r²SCAN + SOC gives electrons as charge carriers in tetragonal TaON (I4$_1$md) a Seebeck coefficient at 900 K (doping 1e+18 per cm³) of -568 μV/K, a Seebeck coefficient at 900 K (doping 1e+19 per cm³) of -370 μV/K and a Seebeck coefficient at 900 K (doping 1e+20 per cm³) of -183 μV/K.
HSE06 + SOC predicts that electrons in Rb2SeCl6 (Fm-3m) has a Seebeck coefficient at 900 K (doping 1e+18 per cm³) of -671 μV/K, a Seebeck coefficient at 900 K (doping 1e+19 per cm³) of -473 μV/K, a Seebeck coefficient at 900 K (doping 1e+20 per cm³) of -278 μV/K and a Seebeck coefficient at 900 K (doping 1e+21 per cm³) of -99 μV/K.